Relaxed structures from a DFT study of Mo on Si's site at the perfect 60° dislocation in Si (Fd-3m)

They can include metastable forms and reference structures, such as a clean host or a free molecule. Learned potentials proposed many of the starting structures, and made any amorphous part.

The defect in the dipole's cell (MoSi575, net moment 2 μB), relaxed in r2SCAN:
576
Lattice="18.2425 -18.9558 -1.0481 21.6862 18.9558 0.6063 0 0 15.3992" pbc="T T T"
Si 23.825 -0.406 -0.182
Si 25.962 0.442 -0.193
Si 17.628 -2.763 -0.061
Si 19.82 -16.2 0.007
Si 22.107 -15.402 0.021
Si 22.26 -5.926 0.049
Si 15.478 -3.598 0.007
Si 22.106 -3.561 -0.033
Si 24.315 -2.742 -0.014
Si 15.48 -15.432 0.064
Si 15.635 -13.081 0.133
Si 22.272 -13.033 0.07
Si 17.841 -12.25 0.087
Si 24.546 -12.271 0.111
Si 17.889 -9.891 0.105
Si 24.592 -9.876 0.108
Si 20.1 -9.086 0.081
Si 13.499 -6.833 0.144
Si 20.048 -6.723 0.05
Si 26.842 -6.649 0.122
Si 15.641 -5.951 0.086
Si 29.095 -3.304 0.14
Si 11.299 -3.18 0.142
Si 13.54 -9.151 0.173
Si 26.848 -9.075 0.167
Si 29.095 -5.758 0.185
Si 11.34 -9.88 0.341
Si 31.537 -2.632 0.348
Si 10.893 -0.932 0.33
Si 32.228 -0.323 0.443
Si 9.127 -6.142 0.481
Si 38.793 -0.425 0.509
Si 34.503 0.399 0.514
Si 6.912 -6.783 0.602
Si 9.143 -3.857 0.586
Si 34.947 2.734 0.726
Si 4.999 -2.737 0.754
Si 30.793 3.843 0.894
Si 33.024 6.77 0.878
Si 5.439 -0.404 0.967
Si 7.713 0.313 1.037
Si 1.144 0.413 0.971
Si 30.809 6.129 1
Si 8.402 2.621 1.133
Si 28.594 9.867 1.139
Si 29.045 0.916 1.151
Si 28.638 3.165 1.339
Si 10.843 3.29 1.342
Si 10.842 5.744 1.296
Si 26.437 6.818 1.336
Si 13.083 9.062 1.314
Si 26.394 9.136 1.307
Si 24.32 13.092 1.346
Si 17.663 5.907 1.432
Si 24.297 5.933 1.395
Si 13.095 6.635 1.359
Si 19.911 6.605 1.444
Mo 19.837 9.058 1.402
Si 15.337 9.863 1.372
Si 22.124 9.925 1.362
Si 15.387 12.257 1.37
Si 22.115 12.273 1.393
Si 17.66 13.023 1.411
Si 24.468 15.437 1.416
Si 15.617 2.718 1.496
Si 22.312 2.74 1.543
Si 17.825 3.538 1.515
Si 24.46 3.58 1.475
Si 17.829 15.391 1.46
Si 20.116 16.188 1.473
Si 13.975 -0.46 1.674
Si 20.54 -0.415 1.728
Si 16.115 0.383 1.664
Si 22.718 0.4 1.735
Si 27.185 -0.293 1.756
Si 18.756 -15.399 1.944
Si 18.757 -3.569 1.88
Si 25.545 -3.5 1.944
Si 14.376 -2.81 1.926
Si 20.941 -2.763 1.87
Si 16.519 -16.237 1.967
Si 18.928 -13.038 2.001
Si 21.167 -12.238 1.996
Si 21.218 -9.87 2.005
Si 16.794 -9.098 2.036
Si 23.456 -9.081 2.023
Si 16.737 -6.745 2.012
Si 23.42 -6.701 1.986
Si 18.922 -5.929 1.967
Si 25.654 -5.885 2.023
Si 12.364 -3.908 2.046
Si 27.785 -2.608 2
Si 14.575 -12.262 2.066
Si 14.611 -9.925 2.094
Si 27.971 -9.922 2.111
Si 30.227 -6.62 2.135
Si 12.435 -6.19 2.122
Si 32.517 -5.88 2.243
Si 10.236 -9.163 2.304
Si 32.638 -3.493 2.281
Si 34.985 -2.759 2.346
Si 31.168 0.713 2.265
Si 10.229 -6.863 2.365
Si 35.499 -0.428 2.435
Si 8.125 -2.951 2.547
Si 37.769 0.382 2.453
Si 5.864 -5.964 2.551
Si 5.938 -3.636 2.647
Si 33.955 3.615 2.669
Si 10.847 -0.899 2.776
Si 31.751 2.937 2.761
Si 34.055 5.945 2.773
Si 2.189 -0.395 2.897
Si 4.478 0.407 2.936
Si 8.569 -0.669 2.958
Si 4.952 2.744 2.994
Si 29.715 6.828 2.975
Si 29.697 9.131 3.034
Si 7.299 3.465 3.059
Si 7.419 5.856 3.093
Si 27.55 6.049 3.243
Si 9.708 6.598 3.197
Si 11.958 9.902 3.221
Si 25.31 9.934 3.229
Si 12.149 2.623 3.322
Si 14.285 5.876 3.307
Si 16.519 6.69 3.348
Si 23.191 6.721 3.318
Si 16.456 9.069 3.316
Si 23.137 9.075 3.303
Si 18.77 12.25 3.339
Si 25.343 12.262 3.258
Si 21.016 13.034 3.331
Si 25.559 2.795 3.418
Si 14.395 3.492 3.385
Si 27.645 3.724 3.371
Si 21.021 5.877 3.387
Si 18.675 9.888 3.393
Si 21.19 15.394 3.388
Si 23.434 16.224 3.37
Si 12.69 0.304 3.503
Si 18.992 2.744 3.463
Si 21.186 3.526 3.464
Si 17.222 -0.427 3.632
Si 19.386 0.397 3.624
Si 23.929 -0.394 3.684
Si 26.094 0.487 3.684
Si 22.11 -3.556 3.816
Si 17.635 -2.769 3.796
Si 24.326 -2.742 3.838
Si 19.82 -16.196 3.859
Si 15.465 -15.431 3.9
Si 22.103 -15.394 3.87
Si 22.27 -13.029 3.919
Si 17.839 -12.251 3.934
Si 20.1 -9.085 3.929
Si 20.05 -6.72 3.897
Si 15.64 -5.958 3.941
Si 22.263 -5.923 3.897
Si 15.488 -3.603 3.852
Si 11.222 -2.999 3.856
Si 15.629 -13.077 3.971
Si 24.544 -12.267 3.958
Si 17.888 -9.891 3.953
Si 24.591 -9.874 3.956
Si 26.846 -9.076 4.016
Si 13.512 -6.873 4.049
Si 26.838 -6.651 3.97
Si 29.088 -5.762 4.031
Si 29.08 -3.312 3.981
Si 13.543 -9.183 4.052
Si 11.337 -9.905 4.196
Si 31.504 -2.638 4.188
Si 32.058 -0.302 4.205
Si 9.137 -6.097 4.318
Si 34.402 0.411 4.323
Si 6.923 -6.756 4.444
Si 9.137 -3.798 4.411
Si 38.805 -0.428 4.365
Si 5.015 -2.747 4.62
Si 34.922 2.736 4.56
Si 33.014 6.743 4.735
Si 1.133 0.42 4.816
Si 30.801 3.785 4.77
Si 5.535 -0.422 4.857
Si 30.8 6.083 4.862
Si 7.88 0.289 4.975
Si 8.432 2.625 4.993
Si 28.602 9.892 4.984
Si 26.426 6.858 5.133
Si 26.398 9.168 5.13
Si 10.856 3.297 5.2
Si 10.846 5.747 5.15
Si 24.298 5.941 5.239
Si 13.095 6.635 5.211
Si 13.075 9.06 5.17
Si 15.326 9.86 5.233
Si 22.046 9.88 5.227
Si 22.097 12.24 5.246
Si 15.391 12.254 5.223
Si 24.308 13.065 5.209
Si 15.612 2.723 5.343
Si 28.716 2.984 5.325
Si 24.45 3.585 5.331
Si 17.673 5.906 5.285
Si 19.887 6.699 5.288
Si 19.839 9.065 5.269
Si 17.662 13.03 5.269
Si 17.831 15.393 5.315
Si 24.473 15.42 5.28
Si 20.116 16.188 5.323
Si 22.31 2.735 5.398
Si 17.827 3.538 5.367
Si 13.844 -0.504 5.497
Si 16.011 0.375 5.499
Si 20.552 -0.417 5.559
Si 22.72 0.397 5.557
Si 18.761 -3.573 5.734
Si 20.944 -2.764 5.72
Si 27.247 -0.32 5.679
Si 16.504 -16.232 5.81
Si 18.748 -15.401 5.793
Si 21.163 -12.241 5.847
Si 23.415 -6.706 5.836
Si 18.93 -5.931 5.818
Si 12.293 -3.739 5.809
Si 25.541 -3.51 5.797
Si 14.379 -2.812 5.764
Si 18.923 -13.041 5.851
Si 14.593 -12.275 5.921
Si 21.214 -9.873 5.856
Si 16.8 -9.096 5.886
Si 23.452 -9.086 5.872
Si 16.746 -6.742 5.862
Si 12.387 -6.064 5.938
Si 25.65 -5.892 5.875
Si 27.787 -2.639 5.859
Si 14.629 -9.95 5.954
Si 27.968 -9.918 5.962
Si 30.227 -6.613 5.984
Si 10.241 -9.145 6.144
Si 32.517 -5.869 6.088
Si 32.637 -3.477 6.122
Si 10.221 -6.842 6.205
Si 34.982 -2.749 6.191
Si 35.459 -0.413 6.247
Si 31.369 0.656 6.222
Si 37.748 0.387 6.284
Si 5.882 -5.958 6.406
Si 8.187 -2.951 6.42
Si 29.091 0.884 6.405
Si 5.983 -3.628 6.511
Si 33.999 3.624 6.532
Si 31.812 2.938 6.634
Si 34.072 5.951 6.629
Si 2.168 -0.393 6.727
Si 4.438 0.417 6.746
Si 4.95 2.748 6.835
Si 29.708 6.849 6.814
Si 8.77 -0.726 6.915
Si 7.298 3.479 6.9
Si 7.417 5.866 6.938
Si 29.702 9.149 6.876
Si 9.706 6.604 7.046
Si 27.574 3.893 7.135
Si 27.503 6.175 7.059
Si 23.142 9.084 7.143
Si 11.954 9.907 7.073
Si 25.326 9.911 7.085
Si 25.362 12.248 7.114
Si 12.152 2.592 7.181
Si 14.393 3.483 7.238
Si 14.281 5.868 7.158
Si 21.015 5.91 7.216
Si 16.516 6.685 7.196
Si 23.198 6.73 7.168
Si 16.477 9.065 7.158
Si 18.716 9.854 7.185
Si 18.77 12.224 7.184
Si 21.009 13.026 7.179
Si 21.181 15.387 7.236
Si 23.418 16.225 7.212
Si 18.997 2.745 7.313
Si 25.562 2.793 7.256
Si 21.183 3.55 7.304
Si 17.222 -0.42 7.446
Si 12.753 0.278 7.426
Si 23.826 -0.409 7.522
Si 19.398 0.398 7.454
Si 25.962 0.442 7.508
Si 17.628 -2.762 7.639
Si 19.82 -16.2 7.707
Si 22.106 -15.402 7.72
Si 22.259 -5.927 7.749
Si 15.478 -3.598 7.707
Si 22.106 -3.562 7.667
Si 24.316 -2.744 7.688
Si 15.48 -15.431 7.764
Si 15.635 -13.08 7.833
Si 22.271 -13.034 7.77
Si 24.545 -12.271 7.811
Si 17.841 -12.25 7.787
Si 17.888 -9.89 7.805
Si 24.589 -9.876 7.808
Si 20.099 -9.086 7.781
Si 13.5 -6.833 7.844
Si 20.048 -6.723 7.75
Si 26.842 -6.65 7.821
Si 15.641 -5.95 7.786
Si 29.094 -3.304 7.839
Si 11.299 -3.179 7.842
Si 13.541 -9.15 7.872
Si 26.843 -9.075 7.866
Si 29.094 -5.757 7.885
Si 11.343 -9.88 8.039
Si 31.536 -2.632 8.048
Si 10.893 -0.931 8.03
Si 32.228 -0.322 8.143
Si 9.128 -6.142 8.18
Si 38.793 -0.424 8.209
Si 34.501 0.403 8.213
Si 6.913 -6.783 8.302
Si 9.144 -3.856 8.286
Si 34.946 2.737 8.427
Si 4.99 -2.746 8.454
Si 30.794 3.843 8.594
Si 33.025 6.77 8.577
Si 5.434 -0.411 8.667
Si 7.71 0.31 8.737
Si 1.144 0.413 8.671
Si 30.81 6.128 8.699
Si 8.399 2.619 8.832
Si 28.598 9.867 8.838
Si 29.045 0.916 8.85
Si 28.64 3.164 9.039
Si 10.842 3.289 9.041
Si 10.84 5.742 8.995
Si 26.437 6.818 9.036
Si 13.084 9.06 9.013
Si 26.398 9.137 9.006
Si 24.302 13.068 9.047
Si 17.677 5.911 9.132
Si 24.295 5.937 9.094
Si 13.093 6.634 9.059
Si 19.889 6.706 9.132
Si 19.838 9.069 9.1
Si 15.341 9.862 9.072
Si 22.048 9.877 9.074
Si 22.096 12.237 9.093
Si 15.389 12.257 9.069
Si 17.664 13.02 9.111
Si 24.457 15.42 9.116
Si 15.623 2.724 9.195
Si 22.312 2.744 9.244
Si 17.831 3.545 9.215
Si 24.46 3.583 9.175
Si 17.83 15.39 9.159
Si 20.116 16.189 9.173
Si 13.976 -0.458 9.374
Si 20.54 -0.415 9.428
Si 16.115 0.387 9.363
Si 22.718 0.402 9.436
Si 27.186 -0.294 9.455
Si 18.756 -15.398 9.644
Si 18.757 -3.569 9.58
Si 25.546 -3.502 9.643
Si 14.377 -2.808 9.626
Si 20.941 -2.762 9.569
Si 16.519 -16.236 9.667
Si 18.927 -13.038 9.7
Si 21.166 -12.238 9.696
Si 21.217 -9.87 9.705
Si 16.795 -9.098 9.736
Si 23.455 -9.081 9.723
Si 16.737 -6.745 9.711
Si 23.419 -6.701 9.685
Si 18.922 -5.929 9.667
Si 25.654 -5.886 9.723
Si 12.365 -3.907 9.745
Si 27.785 -2.608 9.7
Si 14.575 -12.261 9.766
Si 14.611 -9.925 9.794
Si 27.967 -9.922 9.808
Si 30.227 -6.619 9.834
Si 12.436 -6.189 9.821
Si 32.517 -5.879 9.942
Si 10.24 -9.162 10.002
Si 32.637 -3.492 9.979
Si 34.984 -2.756 10.042
Si 31.168 0.713 9.965
Si 10.231 -6.862 10.065
Si 35.498 -0.426 10.133
Si 5.865 -5.962 10.25
Si 8.125 -2.951 10.246
Si 37.769 0.383 10.152
Si 5.939 -3.636 10.346
Si 33.954 3.616 10.369
Si 10.847 -0.898 10.475
Si 31.751 2.938 10.461
Si 34.055 5.946 10.474
Si 2.188 -0.397 10.596
Si 4.477 0.406 10.635
Si 8.569 -0.669 10.657
Si 4.952 2.743 10.693
Si 29.717 6.828 10.674
Si 29.702 9.131 10.732
Si 7.298 3.464 10.759
Si 7.418 5.856 10.792
Si 27.551 6.049 10.941
Si 9.706 6.598 10.896
Si 11.953 9.902 10.915
Si 25.31 9.936 10.923
Si 12.15 2.623 11.022
Si 14.285 5.876 11.005
Si 16.52 6.691 11.044
Si 23.19 6.728 11.019
Si 16.479 9.071 11.006
Si 23.137 9.083 10.992
Si 18.719 9.858 11.016
Si 18.773 12.228 11.034
Si 25.345 12.262 10.957
Si 21.014 13.029 11.028
Si 25.56 2.796 11.116
Si 14.396 3.493 11.084
Si 21.177 3.554 11.147
Si 27.646 3.724 11.07
Si 21.007 5.913 11.063
Si 21.189 15.39 11.087
Si 23.433 16.221 11.069
Si 12.691 0.305 11.202
Si 18.994 2.746 11.162
Si 17.223 -0.425 11.33
Si 19.386 0.399 11.323
Si 23.93 -0.396 11.381
Si 26.094 0.487 11.383
Si 22.11 -3.555 11.515
Si 17.635 -2.768 11.495
Si 24.327 -2.743 11.537
Si 19.82 -16.195 11.558
Si 15.465 -15.431 11.6
Si 22.103 -15.394 11.569
Si 22.27 -13.028 11.619
Si 17.839 -12.251 11.634
Si 20.099 -9.085 11.629
Si 20.05 -6.72 11.596
Si 15.64 -5.957 11.641
Si 22.263 -5.923 11.597
Si 15.489 -3.602 11.551
Si 11.222 -2.998 11.555
Si 15.629 -13.077 11.671
Si 24.544 -12.267 11.658
Si 17.888 -9.891 11.654
Si 24.59 -9.874 11.656
Si 26.846 -9.077 11.715
Si 13.512 -6.872 11.748
Si 26.839 -6.652 11.67
Si 29.088 -5.762 11.73
Si 29.08 -3.312 11.681
Si 13.543 -9.183 11.753
Si 11.337 -9.904 11.896
Si 31.504 -2.638 11.887
Si 32.058 -0.302 11.905
Si 9.138 -6.096 12.017
Si 34.402 0.411 12.022
Si 6.925 -6.755 12.143
Si 9.137 -3.798 12.11
Si 38.805 -0.428 12.063
Si 5.016 -2.747 12.319
Si 34.922 2.736 12.26
Si 33.014 6.743 12.436
Si 1.133 0.42 12.515
Si 30.801 3.785 12.47
Si 5.535 -0.422 12.557
Si 30.8 6.083 12.561
Si 7.88 0.289 12.674
Si 8.432 2.625 12.692
Si 28.608 9.892 12.679
Si 10.845 5.747 12.849
Si 26.427 6.858 12.83
Si 26.405 9.169 12.819
Si 10.856 3.297 12.899
Si 24.298 5.942 12.938
Si 13.095 6.635 12.909
Si 13.074 9.06 12.858
Si 19.84 9.067 12.935
Si 15.323 9.861 12.912
Si 22.049 9.88 12.923
Si 22.099 12.24 12.944
Si 15.39 12.254 12.921
Si 24.309 13.066 12.907
Si 15.612 2.724 13.042
Si 28.716 2.985 13.025
Si 24.45 3.586 13.028
Si 17.673 5.907 12.983
Si 19.886 6.702 12.983
Si 17.662 13.028 12.955
Si 17.832 15.392 13.007
Si 24.473 15.42 12.98
Si 20.116 16.188 13.02
Si 22.308 2.74 13.078
Si 17.827 3.54 13.065
Si 13.844 -0.503 13.197
Si 16.011 0.376 13.198
Si 22.719 0.4 13.248
Si 20.552 -0.416 13.258
Si 18.762 -3.573 13.433
Si 20.944 -2.763 13.419
Si 27.248 -0.32 13.378
Si 16.505 -16.233 13.51
Si 18.748 -15.402 13.492
Si 21.164 -12.241 13.547
Si 23.416 -6.706 13.536
Si 18.93 -5.931 13.518
Si 12.292 -3.739 13.509
Si 25.541 -3.51 13.497
Si 14.379 -2.812 13.463
Si 18.923 -13.041 13.551
Si 14.593 -12.275 13.621
Si 21.215 -9.873 13.556
Si 16.8 -9.096 13.586
Si 23.454 -9.086 13.573
Si 16.746 -6.742 13.562
Si 12.387 -6.064 13.637
Si 25.651 -5.892 13.575
Si 27.788 -2.639 13.559
Si 14.629 -9.95 13.654
Si 27.972 -9.917 13.66
Si 30.227 -6.613 13.683
Si 10.239 -9.145 13.844
Si 32.516 -5.869 13.787
Si 32.638 -3.477 13.821
Si 10.221 -6.842 13.905
Si 34.984 -2.753 13.887
Si 35.46 -0.416 13.944
Si 31.369 0.656 13.922
Si 37.749 0.386 13.983
Si 5.884 -5.957 14.105
Si 8.188 -2.95 14.119
Si 29.091 0.884 14.105
Si 5.984 -3.626 14.21
Si 33.999 3.624 14.233
Si 31.812 2.938 14.334
Si 34.072 5.95 14.329
Si 2.169 -0.391 14.426
Si 4.439 0.419 14.445
Si 4.951 2.749 14.534
Si 29.707 6.849 14.514
Si 8.771 -0.726 14.615
Si 7.299 3.48 14.599
Si 7.418 5.866 14.637
Si 29.7 9.149 14.575
Si 9.707 6.605 14.745
Si 27.573 3.893 14.834
Si 27.502 6.175 14.758
Si 16.451 9.066 14.844
Si 23.159 9.08 14.826
Si 11.959 9.907 14.768
Si 18.669 9.881 14.809
Si 25.341 9.912 14.775
Si 25.364 12.25 14.812
Si 12.151 2.592 14.88
Si 14.392 3.482 14.937
Si 14.281 5.868 14.857
Si 21.026 5.891 14.896
Si 16.514 6.687 14.891
Si 23.202 6.726 14.869
Si 18.768 12.244 14.881
Si 21.011 13.031 14.876
Si 21.182 15.39 14.934
Si 23.419 16.229 14.911
Si 18.996 2.747 15.011
Si 25.561 2.792 14.954
Si 21.188 3.534 14.991
Si 17.222 -0.421 15.145
Si 12.753 0.278 15.125
Si 19.398 0.398 15.154
